formula; symmetry; system; theory; remark; result
HfO2; Pca21; C on O's site next to N on O's site, charge +3, at a 3-fold site of O, C1 symmetry, local vibrational mode: the 2nd highest of 2; RPBE at r2SCAN's lattice; "its lab check passed, but had no case like this; the structure may be metastable in r2SCAN"; mode frequency (harmonic) 840 cm-1
Q³ α-cristobalite SiO2(101) surface (4.9 SiOH nm⁻²); -; "loss peak (mostly the O-H stretch of OH bonded to Ta; the lower in wavenumber of 2 such) in the infrared difference spectrum (after less before, reacting groups only, field normal to the surface, 20 cm-1 line width) of the step Ta-O-H* + HfCl4 → Ta-O-HfCl3* + HCl (earlier: TaCl5 binds at O-H and loses Cl as HCl, then H2O replaces the grafted group's Cl with OH, releasing HCl (four times)), simulation cell of 1.6 nm²"; r2SCAN+rVV10; "such values missed their lab check in r2SCAN+rVV10; the product may have lower forms"; harmonic normal-mode frequency 3801 cm-1
InGaZnO4 (amorphous, surface OH: 6.9 nm⁻²); -; "band of the twist of SiH2 bonded to N and O (mixed with the C-C stretch of CH3 bonded to C; one mode per cell) at the reacting site before the step O-SiH2(NHtBu)* + H2O → O-SiH2(OH)* + tBuNH2 (earlier: SiH2(NHtBu)2 binds at O-H and loses NHtBu as tBuNH2), simulation cell of 1.2 nm²"; DFT (PBEsol); "such values missed their lab check in r2SCAN+rVV10; one small patch, and a learned potential made the glass"; harmonic normal-mode frequency 781 cm-1
2H-molybdenum disulphide; -; O-F pair (O_S–F_S), 2H polytype, at the measured lattice, charge -1, Cs symmetry, local vibrational mode: the highest of 4; DFT (PBEsol); -; mode frequency (harmonic) 515 cm-1
zinc-blende ZnSe; -; H-In pair (H_i–In_Zn), charge 0, C3v symmetry, local vibrational mode: the highest of 2, mainly a stretch of In-H; DFT (r2SCAN); -; "mode frequency (harmonic) 1517 cm-1; vibrational wavenumber in the harmonic approximation using a cell with 64 sites and a single k point 1522 cm-1; harmonic frequency with the defect's H replaced by D 1077 cm-1"
bare Ir(111) surface; -; "band of the skeletal bend at C bonded to Co, Ir and O (mixed with the symmetric Co-C stretch of CH bonded to two C and Co; skeletal bend at Ir bonded to C, Co and 9 Ir; the 3rd highest in wavenumber of 3 such; one mode per cell) at the reacting site after the step CoCp(CO)2 → Co(C5H5)(CO)* + CO*, simulation cell of 1.0 nm²"; r2SCAN+rVV10; "such values missed their lab check in r2SCAN+rVV10; the product may have lower forms"; "harmonic normal-mode frequency 407 cm-1; harmonic wavenumber ν̃ of the deuterated analogue (D instead of H) 396 cm-1"
β-Si3N4(0001) with NH2 and NH coverages of 6.0 and 6.0 nm⁻²; -; band of the antisymmetric N-H stretch of NH2 bonded to Si (one mode per cell) at the reacting site after the step N-H* + HfI4 → N-HfI3* + HI, simulation cell of 1.5 nm²; DFT (PBEsol); "such values missed their lab check in r2SCAN+rVV10; the product may have lower forms"; harmonic normal-mode frequency 3507 cm-1
ZB gallium(III) arsenide; -; vacancy-Be pair (V_As–Be_Ga), charge +2, C3v symmetry, local vibrational mode: the 2nd highest of 2; HSE06 at r2SCAN's lattice; -; vibrational wavenumber in the harmonic approximation using a cell with 64 sites and a single k point 328 cm-1
hydroxylated alpha-Al2O3 (0001) carrying 15.3 × 10¹⁴ bridging OH/cm²; -; "band of the bend of CH bonded to two C (mixed with the C-C stretch of CH bonded to two C; antisymmetric deformation of CH3 bonded to C; the highest in wavenumber of 7 such; one mode per cell) at the reacting site after the step O-H* + Hf(MeCp)2Me(OMe) → O-Hf(MeCp)2(OMe)* + CH4, simulation cell of 1.4 nm²"; DFT (PBEsol); "such values missed their lab check in r2SCAN+rVV10; the product may have lower forms"; harmonic normal-mode frequency 1379 cm-1
saturated GaN(10-10) with one Ga–NH2 bond per topmost Ga and one N–H bond per topmost N; -; band of the scissor of NH2 bonded to Ga (4 modes per cell) at the reacting site before the step N-H* + HfCl4 → N-HfCl3* + HCl, simulation cell of 1.0 nm²; DFT (PBEsol); -; mean harmonic wavenumber weighted by IR intensity 1494 cm-1
H/Si(110) (H-capped everywhere but the reacting site); -; "band of the umbrella of GeH3 bonded to Ge (mixed with the umbrella of GeH3 bonded to Si; one mode per cell) at the reacting site after the step Ge2H6(g) → GeH3* + GeH3* (at two bonded surface atoms (bare Si and bare Ge)), simulation cell of 1.3 nm²"; r2SCAN+rVV10; the product may have lower forms; "harmonic normal-mode frequency 768 cm-1; harmonic wavenumber ν̃ of the deuterated analogue (D instead of H) 551 cm-1"
cubic yttria; -; O-Ge pair (O_i–Ge_Y), charge +1, C1 symmetry, local vibrational mode: the only one found about its light atoms, mainly a stretch of O-O; PBEsol at r2SCAN's lattice; its lab check passed, but had no case like this; mode frequency (harmonic) 883 cm-1
4H-silicon carbide; P6_3mc; Be-B pair (Be_Si–B_Si), 4H polytype, charge -1, C1 symmetry, local vibrational mode: the 2nd highest of 3, mostly of atoms other than the defect's B and Be, in a phonon gap; DFT (r2SCAN); its lab check passed, but had no case like this; "mode frequency (harmonic) 713 cm-1; mode wavenumber in the harmonic approximation (defect B as B-10 rather than B-11) 714 cm-1"
bare Ru(0001) surface; -; gain peak (mostly the C-O stretch of CO bonded to Ru) in the infrared difference spectrum (after less before, reacting groups only, field normal to the surface, 20 cm-1 line width) of the step W(CO)5* → W(CO)4* + CO* (earlier: W(CO)6 dissociates at its bond to CO), simulation cell of 1.0 nm²; r2SCAN+rVV10; "such values missed their lab check in r2SCAN+rVV10; the product may have lower forms"; harmonic normal-mode frequency 2020 cm-1
hexagonal La2O3; P-3m1; Y on La's site next to interstitial H, charge +1, C1 symmetry, local vibrational mode: the 3rd highest of 3, a bend or wag of H across its bond to O; RPBE at r2SCAN's lattice; -; mode frequency (harmonic) 661 cm-1
bare TiN(100); -; "band of the rock of CH3 bonded to Si (the 3rd highest in wavenumber of 3 such; one mode per cell) at the reacting site after the step SiMe3Cl → SiMe3* + Cl*, 1.2 nm² cell"; rev-vdW-DF2; "such values missed their lab check in r2SCAN+rVV10; the product may have lower forms"; harmonic normal-mode frequency 672 cm-1
zinc-blende indium(III) phosphide; F-43m; Si-Mg pair (Si_In–Mg_In), charge 0, Cs symmetry, local vibrational mode: the highest of 12 found about its light atoms, mainly a stretch of P-Si; DFT (r2SCAN); further local modes may be missing; "mode frequency (harmonic) 427 cm-1; vibrational wavenumber in the harmonic approximation using a cell with 64 sites and a single k point 427 cm-1; harmonic frequency with the defect's ²⁸Si replaced by ³⁰Si 419 cm-1"
bare AlN(10-10); -; band of the symmetric C-H stretch of CH3 bonded to N (6 modes per cell) at the reacting site after the step Hf(NMe2)4 → Hf(NMe2)3* + NMe2*, 0.9 nm² cell; rev-vdW-DF2; the product may have lower forms; mean harmonic wavenumber weighted by IR intensity 2857 cm-1